MgTi3Pt4 in R-3m by SevenNet-0 (machine-learned potential) => elastic stiffness coefficient c11 206.8 GPa, elastic stiffness coefficient c12 151.9 GPa, elastic stiffness coefficient c13 135.5 GPa, elastic stiffness coefficient c33 215.9 GPa, elastic stiffness coefficient c44 -15.67 GPa
Ti3NbAl2 in P4/mmm by PET-OMat-S (machine-learned potential) => elastic stiffness coefficient c11 122.0 GPa, elastic stiffness coefficient c12 126.3 GPa, elastic stiffness coefficient c13 95.77 GPa, elastic stiffness coefficient c33 149.1 GPa, elastic stiffness coefficient c44 74.62 GPa
Cs2NpCl6 in Fm-3m by GGA-PBEsol (remark: doubtful: the differences between the cells may be largely numerical noise or rounding) => elastic stiffness coefficient c11 14.38 GPa, elastic stiffness coefficient c12 8.07 GPa
Ag3Ga2 in P-3m1 by PET-MAD-S 1.6 (machine-learned potential) => elastic stiffness coefficient c11 79.37 GPa, elastic stiffness coefficient c12 70.66 GPa, elastic stiffness coefficient c13 56.33 GPa, elastic stiffness coefficient c33 149.7 GPa, elastic stiffness coefficient c44 -0.68 GPa
Ag2CdSTe in P3m1 by PET-OMat-S (machine-learned potential) => elastic stiffness coefficient c11 59.81 GPa, elastic stiffness coefficient c12 56.55 GPa, elastic stiffness coefficient c13 37.56 GPa, elastic stiffness coefficient c33 67.81 GPa, elastic stiffness coefficient c44 2.08 GPa
copper antimony disulphide in R3m by MACE-MPA-0 (machine-learned potential) => elastic stiffness coefficient c11 -83.24 GPa, elastic stiffness coefficient c12 202.7 GPa, elastic stiffness coefficient c13 29.60 GPa, elastic stiffness coefficient c33 46.14 GPa, elastic stiffness coefficient c44 4.47 GPa
RuNi2Si2 in I4/mmm by SevenNet-0 (machine-learned potential) => elastic stiffness coefficient c11 102.0 GPa, elastic stiffness coefficient c12 323.2 GPa, elastic stiffness coefficient c13 197.2 GPa, elastic stiffness coefficient c33 289.6 GPa, elastic stiffness coefficient c44 -56.91 GPa
In3AlN2As2 in P3m1 by r2SCAN meta-GGA (remark: doubtful: the cell is unstable against strain in DFT) => elastic stiffness coefficient c11 83.69 GPa, elastic stiffness coefficient c12 88.64 GPa, elastic stiffness coefficient c13 62.64 GPa, elastic stiffness coefficient c33 167.2 GPa, elastic stiffness coefficient c44 28.91 GPa, shear modulus (VRH average) 12.65 GPa
Pd2HfGe2 in I4/mmm by SevenNet-l3i5 (machine-learned potential) => elastic stiffness coefficient c11 102.8 GPa, elastic stiffness coefficient c12 189.9 GPa, elastic stiffness coefficient c13 132.7 GPa, elastic stiffness coefficient c33 230.8 GPa, elastic stiffness coefficient c44 5.68 GPa
ZnNiN in P4/mmm, on the lattice of MgNiN by MACE-MPA-0 (machine-learned potential) => elastic stiffness coefficient c11 177.2 GPa, elastic stiffness coefficient c12 80.52 GPa, elastic stiffness coefficient c13 62.06 GPa, elastic stiffness coefficient c33 525.5 GPa, elastic stiffness coefficient c44 7.10 GPa
Fe5Co2Ge in I4/mmm by SevenNet-0 (machine-learned potential) => elastic stiffness coefficient c11 123.4 GPa, elastic stiffness coefficient c12 164.3 GPa, elastic stiffness coefficient c13 95.39 GPa, elastic stiffness coefficient c33 187.3 GPa, elastic stiffness coefficient c44 106.8 GPa
CFN in I4mm by rVV10 => elastic stiffness coefficient c11 10.59 GPa, elastic stiffness coefficient c12 10.39 GPa, elastic stiffness coefficient c13 2.92 GPa, elastic stiffness coefficient c33 33.35 GPa, elastic stiffness coefficient c44 0.19 GPa
NaIn3P2Te2 in P-4m2 by GGA-PBEsol (remark: doubtful: the cell is unstable against strain in DFT) => elastic stiffness coefficient c11 73.96 GPa, elastic stiffness coefficient c12 14.81 GPa, elastic stiffness coefficient c13 29.39 GPa, elastic stiffness coefficient c33 58.43 GPa, elastic stiffness coefficient c44 -7.43 GPa
MgSnS2 in P4/nmm by PET-OMAD-S (machine-learned potential) (remark: doubtful: it relaxed to a cell whose proportions differ from the given one's by over 8%) => elastic stiffness coefficient c11 100.7 GPa, elastic stiffness coefficient c12 52.00 GPa, elastic stiffness coefficient c13 25.89 GPa, elastic stiffness coefficient c33 74.52 GPa, elastic stiffness coefficient c44 -13.37 GPa
Na2Zn2BiAs in P-4m2 by GGA-PBEsol (remark: doubtful: the cell is unstable against strain in DFT) => elastic stiffness coefficient c11 58.72 GPa, elastic stiffness coefficient c12 33.97 GPa, elastic stiffness coefficient c13 24.64 GPa, elastic stiffness coefficient c33 71.32 GPa, elastic stiffness coefficient c44 -11.59 GPa
Pb2ZnGe2O7 in P-42_1m by MACE-MPA-0 (machine-learned potential) => elastic stiffness coefficient c11 78.80 GPa, elastic stiffness coefficient c12 68.73 GPa, elastic stiffness coefficient c13 33.93 GPa, elastic stiffness coefficient c33 97.33 GPa, elastic stiffness coefficient c44 -3.33 GPa
AuVF6 in R-3 by r2SCAN meta-GGA (remark: doubtful: the cell is unstable against strain in DFT) => elastic stiffness coefficient c11 29.64 GPa, elastic stiffness coefficient c12 22.15 GPa, elastic stiffness coefficient c13 21.13 GPa, elastic stiffness coefficient c33 33.93 GPa, elastic stiffness coefficient c44 -1.28 GPa
NiInSn in R3m by SevenNet-0 (machine-learned potential) => elastic stiffness coefficient c11 52.46 GPa, elastic stiffness coefficient c12 54.25 GPa, elastic stiffness coefficient c13 46.64 GPa, elastic stiffness coefficient c33 81.51 GPa, elastic stiffness coefficient c44 -15.73 GPa
FeIrPtGa in F-43m by GGA-PBEsol (remark: doubtful: the cell is unstable against strain in DFT) => elastic stiffness coefficient c11 136.5 GPa, elastic stiffness coefficient c12 273.6 GPa, elastic stiffness coefficient c44 71.22 GPa
Ru2RhNi2Co5 in R-3m by SevenNet-l3i5 (machine-learned potential) => elastic stiffness coefficient c11 358.4 GPa, elastic stiffness coefficient c12 180.4 GPa, elastic stiffness coefficient c13 147.8 GPa, elastic stiffness coefficient c33 408.5 GPa, elastic stiffness coefficient c44 37.87 GPa
NaFeF6 in R-3 by GGA-PBEsol (remark: doubtful: the cell is unstable against strain in DFT) => elastic stiffness coefficient c11 16.94 GPa, elastic stiffness coefficient c12 21.21 GPa, elastic stiffness coefficient c13 15.55 GPa, elastic stiffness coefficient c33 45.93 GPa, elastic stiffness coefficient c44 11.04 GPa
Lu2AsBi in P4/nmm by GGA-PBEsol (remark: doubtful: the cell is unstable against strain in DFT) => elastic stiffness coefficient c11 -63.91 GPa, elastic stiffness coefficient c12 161.2 GPa, elastic stiffness coefficient c13 29.82 GPa, elastic stiffness coefficient c33 78.05 GPa, elastic stiffness coefficient c44 -0.29 GPa
rubidium niobate in R3m by MACE-MPA-0 (machine-learned potential) (remark: doubtful: the cell is unstable against strain in DFT) => elastic stiffness coefficient c11 163.8 GPa, elastic stiffness coefficient c12 55.25 GPa, elastic stiffness coefficient c13 27.94 GPa, elastic stiffness coefficient c33 180.2 GPa, elastic stiffness coefficient c44 18.71 GPa
Sr2Cu2Al in R-3m by GGA-PBEsol (remark: doubtful: the cell is unstable against strain in DFT) => elastic stiffness coefficient c11 87.01 GPa, elastic stiffness coefficient c12 25.68 GPa, elastic stiffness coefficient c13 2.32 GPa, elastic stiffness coefficient c33 42.85 GPa, elastic stiffness coefficient c44 -15.45 GPa